We ran SevenNet-l3i5 (machine-learned potential) on Hf2CuGa (Fm-3m) and found that its volume is 17.7 Å³ per atom.
When a sheet of CdI2-type CaI2 (P-3m1) (4 layers) is calculated with rVV10, the mean electron effective mass is 0.57 electron masses.
We ran r²SCAN on the (010) surface of Ge$_{3}$C (Imm2) (film thickness 11.8 Å) and found that its mean distance to the nearest neighbour is 2.036 Å, its distance between the film's outermost nuclei is 10.11 Å and its shortest distance between two atoms is 1.492 Å.
We ran HSE12s on the (11-20) surface of Mo2CoNiSi2 (R3m) (3.9 Å film) and found that its work function is 4.61 eV.
We ran HSE06 on Al$_{Ir}$ in tetragonal IrV (1 of 16 replaced) (remark: doubtful: the cells may differ in a second way, such as a distortion that only some of them made, so their differences needn't come from the stated change) and found that its density of states within about 0.4 eV of the Fermi level is 0.553 states/eV per atom.
When RhY$_{2}$Mg (P4/mmm) is calculated with optPBE-vdW, the density of states within about 0.4 eV of the Fermi level is 0.799 states/eV per atom.
When a neutral Sr vacancy (site 2 of 3) in Sr3CaFe4O12 (P4/mmm) (40-atom cell) is calculated with PBEsol (remark: doubtful), the net spin moment of the cell is 26.56 μB.
When the (100) surface of MnV$_{2}$Ti (Immm) (film thickness 5.8 Å) is calculated with r²SCAN (remark: doubtful), the surface energy is 2.21 J/m².
We ran r2SCAN+rVV10 on a 2D slab of ZrHf$_{2}$S$_{4}$Se$_{2}$ (Cm) (2 monolayers) (remark: doubtful) and found that its electron affinity is 5.12 eV.
When the (110) surface of Ni$_{4}$PdSc$_{5}$ (P4/mmm) (film thickness 6.7 Å) is calculated with r2SCAN+rVV10, the work function is 3.73 eV.
We ran PBEsol on TiZr$_{2}$N$_{2}$ (C2/m) and found that its reflectance at 589 nm is 50.17 %, its refractive index at 589 nm is 2.898, its extinction coefficient at 589 nm is 2.841, its refractive index at 193 nm is 2.069 and its extinction coefficient at 193 nm is 1.881.
When the (110) surface of BaAu2 (I41/amd) (9.4 Å film) is calculated with PBEsol (remark: doubtful), the density of states within about 0.2 eV of the Fermi level is 0.364 states/eV per atom.
We ran SCAN+rVV10 on a neutral N vacancy (next to 4 Hf and 2 Sc) in ScHf3N4 (Pm-3m) (32-atom cell) and found that its density of states within about 0.4 eV of the Fermi level is 0.299 states/eV per atom.
When Ga$_{W}$ (next to 6 Se) in WTaSSe$_{3}$ (P3m1) (1 of 6 replaced) is calculated with rVV10, the density of states within about 0.4 eV of the Fermi level is 0.537 states/eV per atom.
We ran PET-MAD-S 1.6 (machine-learned potential) on the (010) surface of CdHg2SeTe2 (Cmc21) (11.7 Å film) and found that its surface energy is 0.21 J/m².
When neutral V$_{Rb}$ in Bi$_{2}$Au$_{3}$Na$_{2}$Rb (R$\bar{3}$m) (32-atom cell, chemical potentials of the pure elements) is calculated with r²SCAN, the formation energy is 1.88 eV.
We ran MACE-MPA-0 (machine-learned potential) on neutral V$_{La}$ (13-fold site) in ZnLa$_{2}$Ca (P4mm) (32-atom cell, chemical potentials of the pure elements) and found that its formation energy is 1.59 eV.
When the (110) surface of Sn$_{4}$Co (Ccce) (film thickness 5.4 Å) is calculated with HSEsol, the computed band gap is 0.00 eV.
When a (010) film of Zr2O (about 8 Å thick, with Hf for the outermost Zr) is calculated with PBEsol, the density of states within about 0.2 eV of the Fermi level is 1.012 states/eV per atom.
When ZnCd5Se3Te2S (Pm) is calculated with Stillinger-Weber (force field), the volume is 28.3 Å³ per atom.
We ran HSE06 on neutral V$_{Mg}$ (site 1 of 2) in Cd$_{2}$MgTe$_{3}$ (P3m1) (36-atom cell, chemical potentials of the pure elements) (remark: doubtful: it includes the strain energy of another functional's geometry) and found that its formation energy is 4.75 eV.
When CdZn6O7 (C2) is calculated with HSE06, the formation energy is -1.45 eV per atom.
When the (100) surface of ordered PbSe$_{0.5}$Te$_{0.5}$ (Pmmn) (film thickness 17.7 Å) is calculated with HSE06, the electron affinity is 3.82 eV.
When β-quartz GeO$_{2}$ is calculated with LAK (remark: doubtful: it includes the strain energy of another functional's geometry), the formation energy is -1.80 eV per atom. In experiments on GeO2 (hexagonal, P3121), the formation enthalpy is -1.929 eV/atom (298 K).
We ran r2SCAN+SOC on neutral V$_{N}$ (5-fold site) in Zr$_{5}$N$_{5}$O$_{2}$ (C2/m) (36-atom cell, chemical potentials of the pure elements) and found that its formation energy is 3.65 eV.
When Cu$_{2}$AgNi (I4/mmm) is calculated with PET-OMat-S (machine-learned potential), the elastic constant C44 is 67.41 GPa, the Poisson's ratio (Hill average) is 0.364, the longitudinal speed of sound in a polycrystal is 4.562 km/s, the transverse speed of sound in a polycrystal is 2.109 km/s and the elastic Debye temperature is 301.1 K.
When the (001) surface of NiEuSi$_{2}$ (Cmcm) (film thickness 8.0 Å) is calculated with CHGNet 0.3.0 (machine-learned potential) (remark: not the ground state), the surface energy is 0.84 J/m².
When the (10$\bar{1}$0) surface of Rh$_{2}$La (P6$_{3}$/mmc) (film thickness 9.3 Å) is calculated with PBEsol, the work function is 2.85 eV.
When InSn2Se4 (I-42d) is calculated with MS-B86bl (remark: doubtful: it includes the strain energy of another functional's geometry), the formation energy is -0.34 eV per atom.
When Cu$_{4}$Ag$_{3}$InCo$_{2}$ (Amm2) is calculated with TM (remark: doubtful: it includes the strain energy of another functional's geometry), the energy of mixing from CoAg2Cu2 and CoIn2Cu2 in the I4/mmm structure is -48.53 meV/atom.
We ran PBEsol+DMFT on the (10-10) surface of Ta2NbP3 (R32) (6.6 Å film) and found that its computed band gap is 0.00 eV.
When neutral Zr$_{i}$ in Zr$_{6}$MgN (P$\bar{1}$) (24-atom cell, chemical potentials of the pure elements) is calculated with MS-PBEl (remark: doubtful: it includes the strain energy of another functional's geometry), the formation energy is 2.30 eV.